First-principles data

[PBE] potassium indium telluride KInTe₂ (I4/mcm), (101) surface, t_film = 5.5 Å: VBM depth below vacuum = 4.21 eV
[HSE06] Cd3SSeTe (Imm2), (100) surface, 8.9 Å film: VBM depth below vacuum = 5.96 eV
[PW91] (0001)-oriented hexagonal LaCl₃ surface, t_film = 8.7 Å: VBM depth below vacuum = 7.18 eV
[r2SCAN+rVV10] ordered In₀.₅Ga₀.₅S (P3̄m1), isolated sheet, thickness of 2 layers: VBM depth below vacuum = 6.53 eV
[LDA] aluminum antimonide AlSb, (110) surface, t_film = 17.6 Å: VBM depth below vacuum = 5.00 eV [measured: ionisation energy = 5.22 eV (single crystal, (110) face, 2e+17 carriers per cm³, 300 K, p-type, photoemission threshold)]
[r2SCAN] (112̄0)-oriented HfSiC₂ surface (R3m), t_film = 9.8 Å: VBM depth below vacuum = 3.80 eV
[HSE06] In2Ga3As5 (Cm), (010) surface, 6.2 Å film: VBM depth below vacuum = 5.38 eV
[WC] AlTaO4 (C2/m), (001) surface, 6.2 Å film: VBM depth below vacuum = 6.88 eV
[PBE] indium aluminum antimonide In₂AlSb₃ (P3m1), (112̄0) surface, t_film = 6.8 Å: VBM depth below vacuum = 4.55 eV
[r2SCAN] (001)-oriented beta-Ga₂O₃ surface (C2/m), t_film = 5.6 Å: VBM depth below vacuum = 7.06 eV
[LDA] (010)-oriented Rb₂Cs₂Se₃S₃ surface (Cm), t_film = 15.9 Å: VBM depth below vacuum = 4.44 eV
[PBE+D3(BJ)] Hf2Se3S (Cm), sheet, 2 layers: VBM depth below vacuum = 5.56 eV
[PBE+D3(BJ)] (112̄0)-oriented In₃PAs₂ surface (P3m1), t_film = 4.3 Å: VBM depth below vacuum = 5.11 eV
[vdW-DF-cx] Si2AsP (Cm), sheet, 2 layers (remark: doubtful): VBM depth below vacuum = 5.31 eV
[PBEsol] AlB2N3, sheet: VBM depth below vacuum = 5.51 eV
[HSE06] (010)-oriented ordered Hf₀.₅Zr₀.₅O₂ surface (P2₁/m), t_film = 7.1 Å: VBM depth below vacuum = 6.86 eV
[PBEsol+D3(BJ)] InGaP2 (Pmn21), (100) surface, 6.0 Å film: VBM depth below vacuum = 5.31 eV
[HSE06@PBE] BiSbSeTe₂ (P2₁/m), isolated sheet, thickness of 3 layers: VBM depth below vacuum = 5.04 eV
[PBEsol] GeO₂, (101)-cut slab, around 7 angstroms thick, outermost oxygen swapped out for selenium: VBM depth below vacuum = 5.29 eV
[PBE] (001)-oriented anatase HfO₂ surface, t_film = 10.5 Å: VBM depth below vacuum = 5.90 eV
[PBEsol] SnCdTe2 (R-3m), (11-20) surface, 8.7 Å film: VBM depth below vacuum = 4.45 eV
[PBEsol] titanium cobalt gold germanide Ti₂CoAuGe₂ (Pmn2₁), (100) surface, t_film = 3.8 Å: VBM depth below vacuum = 4.57 eV
[LDA] (100)-oriented γ-TaNO surface, t_film = 6.2 Å: VBM depth below vacuum = 7.52 eV
[PBEsol] potassium bismuth sulfide KBiS₂ (R3̄m), (112̄0) surface, t_film = 12.3 Å: VBM depth below vacuum = 4.46 eV
[LAK] Sb₂Se₂Te (R3m), isolated sheet, number of layers: 1 (remark: doubtful): VBM depth below vacuum = 5.48 eV
[HSE06@PBE] KAlF4 (I-4m2), (100) surface, 7.3 Å film: VBM depth below vacuum = 10.93 eV
[vdW-DF-C09] SnPtSe4 (C2/m), sheet, 2 layers: VBM depth below vacuum = 5.46 eV
[r2SCAN] (001)-oriented ordered Ge₀.₅Si₀.₅O₂ surface (P2₁), t_film = 21.4 Å: VBM depth below vacuum = 8.34 eV
[LDA] magnesium cadmium zinc telluride Mg₂CdZn₂Te₅ (Imm2), (010) surface, t_film = 6.7 Å: VBM depth below vacuum = 5.57 eV
[WC] (100)-oriented ordered PbS₀.₅Se₀.₅ surface (Pmmn), t_film = 8.6 Å: VBM depth below vacuum = 4.71 eV
[r2SCAN+rVV10] 1T-HfSe₂ (P3̄m1), isolated sheet, thickness of 5 layers: VBM depth below vacuum = 5.80 eV
[PBEsol] (0001)-oriented ordered Sn₀.₅Ge₀.₅ surface (R3̄m), H-passivated thin film, t = 14.3 Å: VBM depth below vacuum = 4.58 eV